crystal; symmetry; theory; bulk elastic modulus [GPa]
CsK2Na3Mo6O12; #164; r²SCAN+U; 109
CrVON; #25; r2SCAN; 219
Ag3Zn2In; #164; r2SCAN; 94
L12 TaCo3; #221; r2SCAN; 251
Mo4P3Te2; #166; r²SCAN+D4; 74
TaW2Si6; #21; r2SCAN; 223
Ca3YO4; #12; r2SCAN; 127
Rb3Ca2VMo2O12; #15; r2SCAN; 44